crystal	space group	system	method	electronic density of states near the Fermi level (within about 0.4 eV) [states/eV per atom]
A15 V3Ge	#223	substitutional Lu on the vanadium site, on 1 of 24 sublattice sites	hybrid DFT (HSE06)	0.690